DFT results

V2IrRh (Cmmm, orthorhombic), shear strain of +1.8% between the [100] and [001] directions
functional: r²SCAN+SOC
average DOS within approximately ±0.2 eV of the Fermi level: 0.549 states/eV per atom

KLaTi2O6 (Amm2)
functional: mBJ
remark: doubtful
hole eff. mass (directional harmonic avg.): 1.635 m_0

CsScMnI6 (P312, trigonal)
functional: PET-OMat-S (machine-learned potential)
ΔHf: -1.20 eV/atom

V2Sn3S10 (C2/m, monoclinic)
functional: rVV10
V/N: 21.9 Å³ per atom

ordered Ge6.5Si0.5C (Cm, monoclinic), -2% [001] uniaxial strain
functional: PBEsol
strain energy Es: 3.452 meV per atom
uniaxial tensile stress (negative in compression): -2.873 GPa

CuSn3O4 (P4mm, tetragonal), -1% biaxial strain parallel to (001)
functional: r²SCAN+rVV10
V/N: 16.0 Å³ per atom

Ba2SrRuO6 (Fm-3m, cubic)
functional: PBEsol
V/N: 15.3 Å³ per atom

Mo2O2ICl7 (P1, triclinic), +0.75% biaxial strain parallel to (100)
functional: rev-vdW-DF2
remark: doubtful
hole eff. mass (directional harmonic avg.): 2.449 m_0

Ru3Cu4Co (Amm2, orthorhombic), at the lattice parameters of Ru3Rh4Co
functional: r2SCAN
average DOS within approximately ±0.2 eV of the Fermi level: 0.700 states/eV per atom
spin polarization P close to the Fermi level: -15.94 %
largest single-site spin moment (m_max): 2.145 Bohr magnetons

Cu2CdGeSe2Te2 (Fmm2)
functional: PET-MAD-S 1.6 (machine-learned potential)
bulk modulus B0: 54 GPa

TiNiZn5 (P4/mmm, tetragonal), +0.8% biaxial strain parallel to (001)
functional: PBEsol
average DOS within approximately ±0.2 eV of the Fermi level: 0.445 states/eV per atom
direction-averaged in-plane stress σip (positive for tension): 0.635 GPa

RbAuCl4 (P21/c), on the lattice of KAuCl4
functional: PBEsol
electron effective mass: 0.85 m_0